First-principles data

Calculations on Ti2Al3 [P4/m] with r2SCAN yield a formation energy of -0.46 eV/atom.
Calculations on Rb2LiGdI6 [Fm-3m, no. 225] with r2SCAN+rVV10 yield a formation energy of -1.58 eV/atom.
Calculations on CaAsO3 [P1, no. 1] with r2SCAN yield a formation energy of -2.19 eV/atom.
With r2SCAN, we obtain for IrPd2Pt3 [C2/m, no. 12] a formation energy of 0.02 eV/atom.
Calculations on RbHg2F5 [Cmcm, no. 63] with r2SCAN yield a formation energy of -1.93 eV/atom.
Calculations on Na3CdF6 [R-3, no. 148] with r2SCAN yield a formation energy of -2.49 eV/atom.
With r2SCAN, we obtain for MgHfCuIn [P4mm, no. 99] a formation energy of -0.15 eV/atom.
With r2SCAN, we obtain for Ti2MoFe [P4/mmm, no. 123] a formation energy of -0.09 eV/atom.